[RPBE on r2SCAN+rVV10 geometries] CoAl/AlN/CoAl stack in short circuit ((0001)-oriented wurtzite film, Co-terminated (001) electrodes), thickness = 8 cation planes, misfit strain applied to the CsCl-type CoAl electrodes, abrupt interfaces and a single domain assumed (remark: the same calculation in r2SCAN+rVV10 missed its lab check; includes any change in the interface's bonding): change in electron Schottky barrier height on polarization reversal (P away from minus toward the electrode) = 0.52 eV
[r2SCAN on r2SCAN+rVV10 geometries] bare RuAl (110) substrate, C atom (bonded to 3 H and C; one of 3 alike) of intact adsorbed AlEt3, surface concentration Γ = 1.00 nm⁻²: ground-state Bader charge of C = 0.02 e, Bader atomic charge q(C) in the core-hole final state, hole charge counted = -1.09 e, core-hole-induced increase in the adsorbate's Bader electron count (overestimates CT) = 0.49, difference between the highest and lowest initial-state C 1s shifts of like atoms = 0.51 eV
[PBEsol on HSE06 geometries] c-silicon, complex of Zn at a substitutional site and F at an interstitial site (Zn_{Si}–F_{i}), charge 0, spin 1/2, about Cs symmetry, nucleus: Si with 4 Si at 2.35 to 2.36 Å, 6.09 Å from the atom with the most spin, mean of 2 alike (remark: the isotropic part lacks core polarization): Si-29 contact hyperfine constant = -7.71 MHz, axial spin-dipolar term b of the ²⁹Si A-tensor (A∥ = a_iso + 2b) = -3.35 MHz
[B3LYP-D4/C-PCM with no outer waters] Co(C3H3O4)(H2O)5⁺ (aq), octahedral, quartet, ligand bound by 1 carboxyl O, protonated at carboxyl O; ligand, in any protonation state: malonate: harmonic wavenumber of the highest-frequency mode = 3828 1/cm
[r2SCAN+rVV10] Cl-terminated Si0.5Ge0.5(100)-(2×1) (one Cl per dimer atom), reaction SiHCl3 → SiHCl2* + Cl* (opening one of the surface's Si-Ge bonds), supercell area of 1.22 nm² (remark: not checked against measurements; one random arrangement of the alloy): reaction energy before product desorption, relative to the separated reactants = 1.30 eV
[PBE0-D3(BJ)//ωB97X-D3(BJ)] dissociative attachment process e + VH2 → H⁻ + VH in the gas phase (remark: not checked against measurements): thermochemical threshold Eth(0 K) = 1.74 eV
[r2SCAN+rVV10//rev-vdW-DF2] surface reaction Si2H6_ads → SiH3SiH2_ads + H_ads on Ru(0001) with 11.8 × 10¹⁴ cm⁻² of preadsorbed O, A = 1.02 nm² (remark: the same calculation in rev-vdW-DF2 missed its lab check on clean surfaces' barriers; it may split as it lands): activation energy from the adsorbed reactant = 0.02 eV
[r2SCAN+rVV10] a (001) superlattice of rutile TiO2 and SnO2, 3 and 3 cation planes in turn, stress-free, space group Amm2, the ideal rutile cell's axes a ≤ b (remark: this method missed its lab check; the cell is polar, so this may be a frozen ferroelectric's response; undoped rutile TiO2 comes out much too soft): soft-mode frequency along the a axis = 71 1/cm, frequency of the b-polarised soft phonon = 71 1/cm, frequency of the soft mode polarized along c = 144 1/cm, ratio of the soft-mode dielectric strength to the ionic permittivity along a = 0.47, soft-mode fraction of the ionic dielectric tensor component ε_ion,bb = 0.47, proportion of the ionic dielectric response along c arising from the soft phonon = 0.11
[DD-RSH-CAM] tetragonal perovskite barium titanate, Rh dopant on a Ti site (Rh_{Ti}) (remark: the perfect host is probably unstable at 0 K): zero-phonon line for hole capture in charge state -2 = 2.95 eV, E_rel (h⁺ capture at q = -2) = 1.27 eV, avg. phonon energy (h⁺ capture at q = -2) = 72 meV, lower bound on the electron–phonon coupling strength (Huang–Rhys S) for hole capture at defect charge -2 = 17.7, classical hole capture barrier (q = -2) = 0.56 eV, photoluminescence peak energy for radiative recombination of a valence-band hole with the defect in charge state -2 = 1.68 eV
[scalar-relativistic LDA] an isolated pair of neutral Fe and Br atoms, lowest electronic state found, head-on collision, by centre-of-mass energy (remark: not checked against measurements): distance of closest approach r0 at E = 1 eV = 1.625 angstrom, distance of closest approach r0 at E = 3 eV = 1.565 angstrom, distance of closest approach r0 at E = 10 eV = 1.433 angstrom, distance of closest approach r0 at E = 30 eV = 1.247 angstrom, distance of closest approach r0 at E = 100 eV = 1.004 angstrom, distance of closest approach r0 at E = 300 eV = 0.791 angstrom
[r2SCAN on r2SCAN+rVV10 geometries] unsupported 5-cation-layer Hf0.5Zr0.5O2 (101) slab cleaved from the tetragonal P42/nmc phase, bare slab biaxially strained by +1.5%, Hf and Zr on alternating cation planes, indices based on a 3.6 × 3.6 × 5.2 Å unit cell (remark: not checked against measurements): energy of the corresponding bulk at the same strain with respect to unstrained monoclinic (P21/c) bulk = 120.0 meV per cation
[optB88-vdW//rev-vdW-DF2] CuAl2 (I4/mcm), (101) surface, outer planes as cut: Cu/Al/Al/Cu at depths of 0.0/0.3/1.5/1.9 Å, axes: 6.0 × 6.0 × 4.9 Å (remark: not checked against measurements): surface formation energy (at mid-range chemical potentials) = 1.57 J/m²